First-principles data

## Bi_Ru in a-Ru50Zr50, site-averaged
r2SCAN results
remark: this method missed its lab check; a learned potential made the glass; only 2 sites gave a value; sites were chosen for an easy hop of the host's atom
vacancy-assisted diffusion activation energy measured from the Ru self-diffusion value (difference of migration barriers, less the binding to the vacancy): -0.61 eV